Calculated properties

Br2 I2 Pb1 Tl2 (#12) by PET-MAD-S 1.6 (machine-learned potential) => elastic Debye temperature 90.54 K
Mg2In3 (R-3m) by AM05 => volume 23.7 Å³ per atom
As2 In5 N2 P1 (#44) by LDA (remark: doubtful: it includes the strain energy of another functional's geometry) => formation energy -0.07 eV per atom
Al1 As2 B4 P3 (#160), at 3 GPa by PET-OMAD-S (machine-learned potential) (remark: without LO-TO splitting) => highest zone-center phonon 768 cm⁻¹
Ni2TaPO7 (Cm) by PBEsol+SOC (remark: not the ground state) => magnetic moment 0.36 μB per atom
Al1 As1 C2 Nb4 (#187) by HSE06 => calculated band gap 0.00 eV
Cu1 Mg4 Pt1 (#97) by TM (remark: doubtful) => density of states within about 0.2 eV of the Fermi level 0.430 states/eV per atom
TiHfN2 (R-3m) by r²SCAN+SOC => formation energy -1.89 eV per atom
Ag1 Ba1 Cd2 Si1 (#107) by HSE06 => density of states within about 0.2 eV of the Fermi level 0.322 states/eV per atom
Ga1 O4 V1 (#13), in the InVO4 lattice by PBEsol (remark: without LO-TO splitting) => highest zone-center phonon 719 cm⁻¹
C1 Hf2 N2 Zr1 (#156) by r2SCAN => density of states within about 0.2 eV of the Fermi level 0.259 states/eV per atom
Cd1 O2 Rb2 (#139) by LDA => formation energy -1.37 eV per atom
Sr4 Te3 (#166), at 1.5 GPa by LC-ωPBE => volume 38.8 Å³ per atom
Al1 Nb1 O6 Pb2 (#123) by HSE06 (remark: doubtful) => electron effective mass 0.43 electron masses
As2 B5 P2 Sb1 (#160) by TASK => electron effective mass 0.29 electron masses
Li1 Ni9 Pd2 (#164), in the LiPd2Cu9 lattice by LDA (VWN) => magnetic moment 0.49 μB per atom